First-principles data

Calculations on hydrogen interstitial (H_i) in amorphous In-Sn oxide with In:Sn = 9:1 with DD-PBE0 (remark: a learned potential made the glass; not checked against measurements) yield a standard deviation over sites of the transition level (+1/-1, counting only the hydride at -1) of 0.18 eV.
With DFT-HSE06, we obtain for hydrogen interstitial (H_i) in amorphous In-Ti oxide with In:Ti = 5:1 (remark: a learned potential made the glass; not checked against measurements; the RPA puts such levels lower in energy; single trapped electrons weren't searched, and may be lower in hybrids; some of its traps are shallow in r2SCAN, and may ionise in a larger cell) a standard deviation over sites of the transition level (+1/-1) of 0.20 eV and a standard deviation over sites of the transition level (+1/-1, after any downhill hop at each charge) of 0.19 eV.
With DD-PBE0, we obtain for hydrogen interstitial (H_i) in amorphous In-Sb oxide with In:Sb = 5:1 (remark: a learned potential made the glass; not checked against measurements) a standard deviation over sites of the transition level (+1/-1, counting only the hydride at -1) of 0.10 eV.
Calculations on substitutional F on the O site in amorphous Ga-Zn-O (Ga:Zn = 1:1) with DD-PBE0 (remark: a learned potential made the glass; not checked against measurements; some of its traps are shallow in r2SCAN, and may ionise in a larger cell) yield a standard deviation over sites of the transition level (+1/-1) of 0.23 eV.
With HISS, we obtain for oxygen vacancy in 1:2:4 amorphous Al-Sn-Zn oxide (Al:Sn:Zn cation ratio) (remark: a learned potential made the glass; not checked against measurements) a standard deviation over sites of the transition level (+2/0) of 0.36 eV, a standard deviation over sites of the transition level (+2/0, after any downhill hop at each charge) of 0.30 eV and a standard deviation over sites of the transition level (+2/0, with both charges kept at one site) of 0.34 eV.
Calculations on the O-site Cl dopant in amorphous InGaZnO (In/Ga/Zn = 4/2/3) with HISS (remark: a learned potential made the glass; not checked against measurements; some of its traps are shallow in r2SCAN, and may ionise in a larger cell) yield a standard deviation over sites of the transition level (+1/-1) of 0.08 eV.
With DD-PBE0, we obtain for H in an interstitial position in amorphous In-Ga-Sn-Zn oxide (In:Ga:Sn:Zn = 2:1:1:2) (remark: a learned potential made the glass; not checked against measurements) a standard deviation over sites of the transition level (+1/-1, counting only the hydride at -1) of 0.16 eV.